## 2H-AlN, interstitial Ni, uncharged defects at 1E20/cm3, 300 K, relaxation-time approx.
HSE06 (partly with r²SCAN force constants) + T-matrix and Boltzmann transport results
remark: the same calculation in r2SCAN missed its lab check
frequency below which phonons carry 50% of the heat: 3.5 THz
phonon mean free path (MFP) at which cumulative κ reaches 50% of the total: 210 nm